DFT results

monoclinic HfO2 in P21/c, Mo on Hf's site, charge +1, spin 1/2, about C1 symmetry / PBEsol on HSE06 geometries / net spin magnetization summed over all Hf sites 0.04 electrons / net spin magnetization summed over all Mo sites 0.76 electrons / net spin magnetization summed over all O sites 0.20 electrons